Computed values

Formula	System	Functional	Remark	Isotropic part of the ²⁹Si hyperfine tensor [MHz]	²⁹Si anisotropic HFCC A_aniso (A∥ = A_iso + 2A_aniso) [MHz]
diamond cubic Si	complex formed by substitutional As and a lattice vacancy, charge 0, spin 1/2, about Cs symmetry, nucleus: Si with 4 Si at 2.36 Å, 5.91 Å from the atom with the most spin	r²SCAN on HSE06 geometries	the isotropic part lacks core polarization	-13.1	-1.93